Simulation summary

[DFT-r2SCAN] HfPtPdZn (I-4m2): ρ = 14.28 g cm⁻³, mean nearest-neighbour (NN) spacing = 2.793 Å, unit cell dimension a = 4.073 Å, c = 7.643 Å, mean bond length between the Zn site and its 12 nearest neighbours = 2.822 Å
[r2SCAN+D3(BJ)] LaYCu2Se4 (P-3m1): mean electronic dielectric constant ε∞ = 5.513, orientationally averaged refractive index in the long-wavelength limit = 2.348, double refraction (ne − no) = 0.181
[DFT-PBEsol] Y2PdAg (P4/mmm), +2% biaxial strain in the (110) plane: N(E) within ~0.2 eV of EF = 0.773 states/eV per atom, avg. in-plane stress (+ = tension) = 2.268 GPa
[MS2] AlB2-type vanadium diboride: N(E) within ~0.4 eV of EF = 0.394 states/eV per atom